Calculated properties

Calculations on aluminum incorporated on the gallium sublattice in rhombohedral CGaTi2 (R3m, rhombohedral) (14.3% Al substitution) with mTASK yield a DOS within ~0.4 eV of E_F of 0.328 states/eV per atom.

With HSE06, we obtain for NbRh (P4/mmm) a DOS within ~0.4 eV of E_F of 0.720 states/eV per atom.

Calculations on cubic CuHfInNi (F-43m, cubic) with SCAN yield a DOS within ~0.4 eV of E_F of 0.401 states/eV per atom.

Calculations on Cl substituting for F in PdNF (P-1) (1 in 12) with r2SCAN (remark: doubtful: it relaxed to a cell whose proportions differ from the given one's by over 8%) yield a DOS within ~0.4 eV of E_F of 0.224 states/eV per atom.

Calculations on Au substituting for Cu in Nb2Ni9Cu (P4/mmm) (1 in 4) with rMS-RPBEl yield a DOS within ~0.4 eV of E_F of 0.651 states/eV per atom.

With OFR2, we obtain for vanadium incorporated on the tantalum sublattice (site 1 of 2) in trigonal C6Hf3NbTa2 (P3m1, trigonal) (1 out of 6) a DOS within ~0.4 eV of E_F of 0.268 states/eV per atom.

With MGGAC, we obtain for a neutral palladium-on-magnesium antisite defect (next to 4 Hf, 2 Mg and 8 Pd) in tetragonal HfMg3Pd4 (I4/mmm, tetragonal) (32-atom supercell) a DOS within ~0.4 eV of E_F of 0.541 states/eV per atom.

With HSE06, we obtain for a neutral aluminum-on-platinum antisite defect in orthorhombic Al6CuPt2 (Immm, orthorhombic) (36-atom supercell) a DOS within ~0.4 eV of E_F of 0.309 states/eV per atom.